Formula & Symmetry & Case & Functional & Remark & Result \\
\hline
diamond cubic silicon & - & carbon at a substitutional site adjacent to a lattice vacancy, charge -1, spin 1/2, about Cs symmetry, nucleus: Si with 4 Si at 2.35 to 2.36 Å, 5.88 Å from the atom with the most spin & HSE06 & - & net spin on the atom (in its Voronoi cell) 0.016 electrons; net s spin on the atom (in its PAW sphere) 0.002 electrons; net p spin on the atom (in its PAW sphere) 0.005 electrons \\
baddeleyite-type hafnium oxide & - & interstitial ruthenium atom, charge +2, spin 1, about Ci symmetry, nucleus: Hf with 7 O at 2.05 to 2.24 Å and 1 Ru at 2.56 Å, 2.56 Å from the atom with the most spin, mean of 2 alike & r²SCAN on HSE06 geometries & the ground state is unsure & net spin on the atom (in its Voronoi cell) -0.011 electrons \\
4H-SiC & P63mc & Fe on Si's site, 4H polytype, charge -2, spin 2, on the hexagonal site of Si, about Cs symmetry, nucleus: Si with 4 C at 1.81 to 1.91 Å, 3.08 Å from the atom with the most spin & DD-PBE0 on HSE06 geometries & sensitive to the k-mesh & net spin on the atom (in its Voronoi cell) 0.015 electrons \\
beta-silicon nitride & - & interstitial platinum atom, charge +1, spin 1/2, about Ci symmetry, nucleus: Si with 4 N at 1.73 to 1.78 Å, 3.45 Å from the atom with the most spin, mean of 4 alike & PBEsol on HSE06 geometries & - & net spin on the atom (in its Voronoi cell) 0.004 electrons \\
α-quartz silica & P3_221 & copper substitutional on silicon, charge 0, spin 3/2, about C2 symmetry, nucleus: Si with 4 O at 1.61 Å, 5.84 Å from the atom with the most spin, mean of 2 alike & PBEsol on HSE06 geometries & - & net spin on the atom (in its Voronoi cell) 0.001 electrons \\